rock-salt NiO (ferromagnetic order) was studied in HSEsol, where its net magnetic moment equals 1.00 μB per atom.